Computed values

Ta₇Te₂₄I₁₀ [P1̄, No. 2]; r²SCAN+rVV10; magnetic moment per atom: 0.00 μB/atom